Task: estimate the PBEsol ΔSCF on r2SCAN+rVV10 geometries result for a surface In atom (bonded to 5 O, and to N of the adsorbate; 0.7 Å below the adsorbate-free surface's top heavy atom; one of 2 alike) beside the adsorbed product of the step SiMe3(NMe2) → SiMe3* + NMe2* on C-type (bixbyite) In₂O₃(111) without adsorbates (surface concentration Γ = 0.56 nm⁻²) (remark: its lab check passed, but had no case like this; its calibration, in a metal, may not carry over; the product may have lower forms).
Answer: indium 3d5/2 ionisation energy referred to the adsorbate-free surface's vacuum level after calibration against a single measured line 449.03 eV

Q: What does r2SCAN ΔSCF give for a Hf atom (bonded to 7 O at 2.02 to 2.22 Å; 3.3 Å into the monoclinic HfO2(010) from the electrode's outer plane) in a stack of metal-insulator-metal stack (monoclinic HfO₂(010), W(110) electrodes, O excess of 5.6 atoms/nm²) (remark: atoms' shifts narrowly missed their lab check; one small model of the interface; a final state screened by an electron from the metal, up to 1 eV under the poorly screened one; the oxide's binding energies are probably too high)?
A: The Hf 4f core-level shift relative to the free HfF₄ molecule (solid BE from EF, molecular BE from E_vac) is -8.80 eV.

Task: estimate the r2SCAN+rVV10 result for a freestanding (110)-oriented monoclinic HfO₂ (P21/c) thin film with a thickness of 5 cation layers (clean surface) (remark: not checked against measurements).
Answer: interlayer separation Δz between cation planes 1 and 2 (plane 1 on the higher-vacuum-level side) 1.862 angstrom, interlayer separation Δz between cation planes 2 and 3 (plane 1 on the higher-vacuum-level side) 1.587 angstrom, interlayer separation Δz between cation planes 3 and 4 (plane 1 on the higher-vacuum-level side) 2.187 angstrom and interlayer separation Δz between cation planes 4 and 5 (plane 1 on the higher-vacuum-level side) 1.295 angstrom

Q: What does harmonic transition-state theory on RPBE//rev-vdW-DF2 give for Hacac* → acac* + H* on the Ir(111) surface (Hacac: acetylacetone (enol), acac: acetylacetonate) (remark: the reactant is unbound in this method, so this means little)?
A: The lg(k_fwd/s⁻¹) at 200 °C is 8.8, the lg(k_fwd/s⁻¹) at 300 °C is 9.6 and the lg(k_fwd/s⁻¹) at 400 °C is 10.1.

Q: What does LDA on r2SCAN+rVV10 geometries give for a free-standing (001) film of 6 cation layers cut from non-polar orthorhombic (Pbcn) Hf0.5Zr0.5O2 (indexed on a 5.0 × 5.7 × 5.2 Å cell, Hf and Zr in alternate planes, with 2 H2O taken up on each face per 28 Å² cell) (remark: the same calculation in r2SCAN+rVV10 missed its lab check)?
A: The surface energy (mean of both faces, relative to the crystal and free H2O at 0 K) is -0.59 J m⁻² and the average adsorption energy E_ads per H₂O molecule, referenced to the clean slab (negative if favourable) is -2.109 eV.

Task: estimate the HSE result for H at an interstitial site (Hᵢ) in cubic diamond (C) (lowest formation energy configuration for each q).
Answer: Ω_rel for q = +1 with EF at the valence-band maximum 3.5 Å^3, ΔV_rel (q = +1, EF = EC) 4.3 Å^3, (dE_f/dε_∥)_min over orientations, (001) biaxial strain, tension positive, q = +1, EF = E_VBM -179 meV/%, largest (most positive) strain derivative of the formation energy among defect orientations, (001) biaxial tension, charge state +1, Fermi level at the valence band maximum -178 meV/%, strain derivative of the defect formation energy for uniaxial stress along [110] (tensile strain positive), charge state +1, EF at the VBM, minimum over defect orientations -135 meV/% and formation energy change per unit tensile strain under [110] uniaxial stress, highest value over orientations, q = +1, EF at the valence band maximum -42 meV/%

Task: estimate the HSE result for Zn on Si's site next to interstitial Cu in diamond cubic Si (Fd-3m) (in its lowest form at each charge).
Answer: Ω_rel for q = -1 with EF at the valence-band maximum 7.7 Å^3, ΔV_rel (q = -1, EF = EC) 10.5 Å^3, formation energy shift per percent of tensile biaxial (001) strain, q = -1, at EF = EV -59 meV/%, strain derivative of the defect formation energy for uniaxial stress along [110] (tensile strain positive), charge state -1, EF at the VBM, minimum over defect orientations -38 meV/% and formation energy change per unit tensile strain under [110] uniaxial stress, highest value over orientations, q = -1, EF at the valence band maximum -17 meV/%

Q: What does HSE06 on r2SCAN+rVV10 geometries give for wurtzite Al₀.₇₅Sc₀.₂₅N with Zn on 18.8% of the cation sites and compensating vacancies on 6.25% of the N sites (stress-free, one Al₂₇Sc₁₂Zn₉N₄₅ SQS, most favourable unconstrained ferroelectric reversal path identified in a cell of 48 f.u.)?
A: The theoretical bandgap (at the transition state) is 2.09 eV.

Q: What does RPBE//r2SCAN+rVV10 give for the reaction O-GaMe2* + N2O → O-GaMe(OMe)* + N2 (oxidant's insertion; following O-H* + GaMe3 → O-GaMe2* + CH4; the grafted Ga is bonded to one O and one OH of the surface) on hydroxylated β-Ga2O3(010), with 5.8 terminal OH and 5.8 bridging OH per nm² (1.37 nm² cell) (remark: not checked against measurements)?
A: The energy barrier measured from the adsorbed state is 2.02 eV, the saddle-point energy relative to the separated reactants is 2.34 eV, the reverse barrier from the adsorbed products is 4.58 eV and the energetic span of the reaction path, desorption included (largest rise from any state to a later one) is 2.34 eV.

Task: estimate the binary-encounter-Bethe (BEB) theory on Hartree-Fock orbitals with an ωB97M-V threshold result for gaseous SiOClBr (name: bromochlorooxosilicon) (remark: not checked against measurements).
Answer: total electron-impact ionization cross section at 12 eV 0.0953 Å², total electron-impact ionization cross section at 15 eV 0.886 Å², total electron-impact ionization cross section at 20 eV 3.26 Å², total electron-impact ionization cross section at 30 eV 6.62 Å², total electron-impact ionization cross section at 50 eV 9.46 Å² and total electron-impact ionization cross section at 70 eV 10.1 Å²

Q: What does rev-vdW-DF2 give for the reaction Ru(cymene)(chd)* → Ru(cyclo[C(C(CH3)2)CHCHC(CH3)CHCH])(chd)* + H* on Ru(0001) precovered with 5.0 H per nm² (1.59 nm² cell, chd: 1,3-cyclohexadiene, cymene: p-cymene) (remark: this method missed its lab check on clean surfaces' barriers; the search may have missed a lower arrangement of the layer; any barrier to entering the layer is left out)?
A: The energy of the activated complex relative to the reactant in the gas phase is -1.43 eV.

Task: estimate the scalar-relativistic r2SCAN result for a free pair of neutral sulfur and palladium atoms (lowest of the calculated electronic states).
Answer: highest occupied one-electron energy level at an internuclear separation of 2 Å -5.56 eV